Computed values

BaRu$_{2}$Al$_{9}$ in P6/mmm, barium diffusion via vacancies, path: the easiest | r²SCAN on a learned potential's paths | diffusion energy barrier: 1.80 eV
AlAs (aluminum arsenide), migration of the N$_{\mathrm{As}}$–V$_{\mathrm{As}}$ pair, charge state -1 | r2SCAN | E$_{m}$ (3D): 2.31 eV | energy of the highest-lying transition state in which the impurity atom moves: 2.07 eV
Ga2O3, Cl migration by the vacancy mechanism, β-phase, on O's site, paired with a vacancy of O, charge +1 | RPA+ on r²SCAN's orbitals (remark: this method missed its lab check) | [0 1 0] migration barrier: 3.99 eV
SiO2, F migration by the vacancy mechanism, α-quartz, on O's site, paired with a vacancy of O, charge +1 | HSE06 (remark: r2SCAN's barrier changed by +0.31 eV from the smaller supercell to the larger, so it may not be converged in the cell's size; The r2SCAN search in 72 sites also met a path whose top is at only about 4.1 eV; At the highest saddle the closed shell isn't the lowest electronic state; this method missed its lab check) | E$_{m}$ (3D): 5.08 eV
FeNi$_{3}$ in I4/mmm, nickel diffusion via vacancies, path: the easiest | r²SCAN on a learned potential's paths | diffusion energy barrier: 1.47 eV
monoclinic zirconia in P2$_{1}$/c, migration of the cobalt interstitial, charge state +3, unpaired electrons: 2 | HSE06 (remark: If the spin changes on the way, to 4 unpaired electrons, the barrier in r2SCAN could be as low as 2.93 eV) | migration energy for two-dimensional diffusion in the (1 0 0) plane: 2.80 eV
SiC in F-43m, Pt migration by the interstitial mechanism, 3C, charge 0 | r2SCAN | E$_{m}$ (3D): 2.22 eV
GaAs, Mn migration by the interstitial mechanism, zinc-blende, charge +2, unpaired electrons: 5 | HSE06 | E$_{m}$ (3D): 0.77 eV
θ-alumina in C2/m, migration of the Ga$_{\mathrm{Al}}$–V$_{\mathrm{Al}}$ pair, charge state -3 | r2SCAN | [0 1 0] migration barrier: 2.56 eV | energy of the highest-lying transition state in which the impurity atom moves: 2.56 eV | upper limit of the migration energy within the (1 0 0) plane: 2.80 eV | three-dimensional diffusion barrier (upper limit): 2.99 eV
GaP (gallium phosphide), migration of the potassium interstitial, charge state +1 | RPA+ on r²SCAN's orbitals | E$_{m}$ (3D): 1.23 eV
hexagonal boron nitride in P6$_{3}$/mmc, migration of the lanthanum interstitial, charge state +3 | r2SCAN | migration energy for two-dimensional diffusion in the (0 0 1) plane: 0.13 eV
rhombohedral yttrium oxyfluoride in R-3m, migration of the In$_{\mathrm{Y}}$–V$_{\mathrm{Y}}$ pair, charge state -3 | r2SCAN | migration energy for two-dimensional diffusion in the (0 0 1) plane: 3.05 eV | energy of the highest-lying transition state in which the impurity atom moves: 1.98 eV | three-dimensional diffusion barrier (upper limit): 3.63 eV